Calculated properties

Calculations on HfWS2Se2 (space group #6) with PBE+D3(BJ) yield a mean density of states in a window of roughly ±0.4 eV centred on E_F of 0.514 states/eV per atom.

Calculations on Ge2InSbTe5 (space group P-3m1) (+0.8% biaxial strain in the (0001) plane) with rev-vdW-DF2 yield a mean density of states in a window of roughly ±0.4 eV centred on E_F of 0.240 states/eV per atom, a ΔE vs. the undeformed cell of 0.857 meV atom⁻¹ and an average in-plane stress (tensile positive) of 0.578 GPa.

With revTPSS, we obtain for V2Nb3Ta3N8 (space group #156) a mean density of states in a window of roughly ±0.4 eV centred on E_F of 0.123 states/eV per atom.

With PW91, we obtain for Ti3WO8 (space group #10) (remark: doubtful) a mean density of states in a window of roughly ±0.4 eV centred on E_F of 0.404 states/eV per atom.

Calculations on Al6C3As2 (space group #166) with PBE+D3(BJ) yield a mean density of states in a window of roughly ±0.4 eV centred on E_F of 0.134 states/eV per atom.

Calculations on Ga6N3P2As (space group #156) ((0001) biaxial strain, ε = -2.4%) with revTPSS yield a mean density of states in a window of roughly ±0.4 eV centred on E_F of 0.087 states/eV per atom.

Calculations on Sn4InAu3 (space group #164) with PW91 yield a mean density of states in a window of roughly ±0.4 eV centred on E_F of 0.408 states/eV per atom.

With r²SCAN, we obtain for Mo2SiGe3 (space group #6) (under biaxial strain of +3% in the (001) plane, other dimensions fixed) a mean density of states in a window of roughly ±0.4 eV centred on E_F of 0.122 states/eV per atom, a ΔE vs. the undeformed cell of 32.27 meV atom⁻¹ and an average in-plane stress (tensile positive) of 10.69 GPa.

Calculations on Tc4MgO8 (space group #166) with PBE yield a mean density of states in a window of roughly ±0.4 eV centred on E_F of 0.342 states/eV per atom.

Calculations on MnCoNi2 (space group Pmmm) (-4.5% uniaxial strain along [001], other dimensions held) with WC yield a mean density of states in a window of roughly ±0.4 eV centred on E_F of 1.304 states/eV per atom and a maximum local spin moment of 2.740 Bohr magnetons.

Calculations on As2GaN3 (space group #6) with PBE yield a mean density of states in a window of roughly ±0.4 eV centred on E_F of 0.122 states/eV per atom.

With PBEsol, we obtain for Ag2GeO3 (space group #36) (remark: doubtful) a mean density of states in a window of roughly ±0.4 eV centred on E_F of 0.069 states/eV per atom.

Calculations on Ga3AlPb4Si4H4 (space group #156) with optB88-vdW yield a mean density of states in a window of roughly ±0.4 eV centred on E_F of 0.178 states/eV per atom.

Calculations on Ge5C (space group P-62m) (+2% biaxial strain in the (0001) plane) with LDA yield a mean density of states in a window of roughly ±0.4 eV centred on E_F of 0.100 states/eV per atom.

With PBEsol, we obtain for NiGe (space group #62) (using the PtGe cell parameters) a mean density of states in a window of roughly ±0.4 eV centred on E_F of 0.499 states/eV per atom.

With vdW-DF-cx, we obtain for BiMn2Cl (space group #99) (remark: doubtful) a mean density of states in a window of roughly ±0.4 eV centred on E_F of 0.656 states/eV per atom.